DFT results

compound	symmetry	case	functional	remark	result
ordered MgSn0.5Ge0.5P2	I-4, tetragonal	point defect Sb_Ge, growth conditions giving the lowest defect formation energy	r²SCAN with HSE06 band edges	-	formation energy with Fermi level at valence band top (charge +1) -0.05 eV; formation energy with Fermi level at valence band top (charge 0) 1.58 eV; formation energy with Fermi level at valence band top (charge -1) 3.58 eV
YF3	P-3c1, trigonal	point defect Y_i	HSE06	-	transition level above valence band (+3/+2) 7.11 eV; transition level below conduction band (+3/+2) 2.91 eV; transition level above valence band (+2/+1) 7.48 eV; transition level below conduction band (+2/+1) 2.53 eV; transition level above valence band (+1/0) 8.45 eV; transition level below conduction band (+1/0) 1.57 eV
Sc5Ge3S	P63/mcm	(0001) surface, ending in half a plane of Sc2S over Sc3Ge3	r2SCAN	-	work function 3.09 eV
BAs	-	Sn migration by the interstitial mechanism, zinc-blende, charge +2	RPA+ on r²SCAN's orbitals	r2SCAN's barrier changed by +1.13 eV from the smaller supercell to the larger, so it may not be converged in the cell's size; In r2SCAN the search met a form with two or more host atoms on other elements' sites, 2.9 eV under the path's top; this method missed its lab check	migration barrier (in all three dimensions) 3.04 eV